the Mg5In2(110) surface (Ibam) was studied in DFT-r2SCAN (remark: on (110), next to Mg), where its r2SCAN energy of H2 fragments coadsorbed on neighboring sites equals -0.15 eV. LuY2O2Se2Br (I4mm) was studied in DFT-r2SCAN, where its total magnetic moment per atom equals 0.00 Bohr magnetons per atom. Within the study of a defect in DD-RSH-CAM (with r2SCAN+rVV10's lattice and size correction), the cobalt interstitial in 2H β-GaSe is found to have a donor level below the CBM (DD-RSH-CAM) of 0.45 eV and a DD-RSH-CAM energy separation between the deepest defect level and the nearer of the VBM and CBM of 0.45 eV. Na8Cu5O10 (Cm) was studied in DFT-r2SCAN, where its maximum local magnetic moment equals 0.60 Bohr magnetons, its μ0M equals 0.00 T and its energy change from FM to the most stable non-FM ordering equals -9 meV per magnetic atom. the InGe2Sb(116) surface (I-42d) was studied in r2SCAN+rVV10, where its surface formation energy equals 0.71 J m⁻². Within DFT-r2SCAN, Sr2Rh3Zn (R-3m) is found to have a total magnetic moment per atom of 0.00 Bohr magnetons per atom. Nb2Co3Ge (P63/mmc) was studied in DFT-PBEsol, where its V/N equals 12.8 A^3/atom. Cu2HgGeTeS3 (Cm) was studied in the study of doping limits (r2SCAN, against HSE06's band edges), where its EC − EF at the n-type doping limit equals 0.20 eV and its p-type Fermi-level pinning energy above the valence-band maximum equals -0.02 eV. Within DFT-r2SCAN, PtSi15C16 (Cm) is found to have a V/N of 10.6 A^3/atom. Sc6Sb5Se (C2/m) was studied in r2SCAN+rVV10, where its heat of formation equals -1.25 eV/atom. DyBiTe3 (R3m) was studied in r2SCAN+rVV10 (remark: 4f moments left out), where its total magnetic moment per atom equals 0.00 Bohr magnetons per atom. Within DFT-r2SCAN, Zr9O2N4 (P-3c1) is found to have a total magnetic moment per atom of 0.00 Bohr magnetons per atom. Within DFT-PBEsol, the Ti6CN(2-1-12) surface (P-31c) is found to have a surface formation energy of 2.25 J m⁻². Within DFT-r2SCAN, V3Ga2C (P4132) is found to have a total magnetic moment per atom of 0.00 Bohr magnetons per atom. cobalt blue (CoAl2O4) was studied in r2SCAN+U, where its shear modulus of elasticity equals 100 GPa and its Young modulus equals 260 GPa. When CoAl2O4 (Fd-3m) is measured, the Young's modulus is 285 GPa (ceramic, 298 K, extrapolated to zero porosity). CuAl5 (P4/mmm) was studied in DFT (LDA), where its V/N equals 14.8 A^3/atom. Lu2Te3 (Fddd) was studied in r2SCAN+rVV10, where its compression modulus equals 39 GPa. Within DFT-r2SCAN, FeSiB (Pnnm) is found to have a maximum local magnetic moment of 1.54 Bohr magnetons, a μ0M of 0.00 T and an abs(P(EF)) of 0.00 %. Within DFT-r2SCAN, the YPdSn(100) surface (Pnma) is found to have an electron work function of 2.71 eV. Sr8Zr7MoO24 (P-1) was studied in r2SCAN0, where its total magnetic moment per atom equals 0.00 Bohr magnetons per atom. The (010) surface of wurtz-stannite Ag2HgGeS4 (Pmn21) was studied in DFT-r2SCAN, where its ionization potential equals 5.62 eV. Within DFT-r2SCAN, alpha-SrSiO3 (C2/c) is found to have a shear modulus of elasticity of 44 GPa and a Young modulus of 113 GPa. Within r2SCAN+rVV10, the Cd3Bi4Sb2(02-1) surface (P-1) is found to have a surface formation energy of 0.49 J m⁻². Within the study of a defect (r2SCAN, along one configuration coordinate), Hg on In's site in In4GeS4 (Pa-3) is found to have a full width at half-maximum (FWHM) of the defect-related PL band at 300 K of 0.34 eV and a Huang–Rhys parameter S of the defect center of 15.2.